First-principles data

Compound & Space group & Case & Theory & Remark & Result \\
\hline
cubic TiC & Fm$\bar{3}$m & interstitial Fe & DFT (r2SCAN) & - & Bader charge on Fe 0.46 e; Fe magnetic moment 1.69 Bohr magnetons; relaxation volume ΔV$_{rel}$ 18.2 Å^3; minimum Fe-C distance 1.88 angstrom; minimum Fe-Ti distance 2.21 angstrom \\
cubic Ta & Im$\bar{3}$m & Fe substitutional & DFT (r2SCAN) & - & Bader charge on Fe -0.70 e; Fe magnetic moment 1.73 Bohr magnetons; relaxation volume ΔV$_{rel}$ -7.0 Å^3; minimum Fe-Ta distance 2.78 angstrom \\
CoSi2 & Fm-3m & Fe on Si's site & DFT (r2SCAN) & - & Bader charge on Fe 0.47 e; Fe magnetic moment 2.51 Bohr magnetons; relaxation volume ΔV$_{rel}$ 1.0 Å^3; minimum Fe-Co distance 2.28 angstrom; minimum Fe-Si distance 2.67 angstrom \\
an extra Fe atom in amorphous Si3N4 & - & charge 0, mean over cells & DFT (r2SCAN) & a learned potential made the glass; charge or spin leaves the guest in some cells & atoms-in-molecules charge of Fe at the migration TS 0.61 e; M$_{tot}$ (migration transition state) 3 Bohr magnetons; first-neighbor distance of Fe at the saddle point for migration 1.96 angstrom; host strain energy at the saddle point of the hop 3.53 eV \\
cubic Rh & Fm$\bar{3}$m & decohesion at a (111) layer of iron atoms substituting for rhodium, 4.0 Fe atoms/nm² (1 per 4 primitive surface cells), charge-neutral supercell, cleaved between atomic layers 2.19 Å apart, Fe on the relaxed cleavage surface & DFT (r2SCAN) & r2SCAN probably overstates the clean faces' magnetism & Bader charge on Fe 0.71 e; minimum Fe-Rh distance 2.629 angstrom; vertical position of Fe with respect to the outermost host atom (positive outward) -0.02 angstrom; Fe magnetic moment 3.44 Bohr magnetons \\